Computed values

Formula	Symmetry	Theory	Volume [Å3/atom]
AgHg₂GaSe₂S₂	Fmm2, #42	PET-OMat-S (machine-learned potential)	26.3